formula; space group; system; theory; electron band mass [m₀]
BeMg3S2Se2; R3m, No. 160; (10-10) in-plane biaxial strain of -0.75%; DFT-r2SCAN; 0.27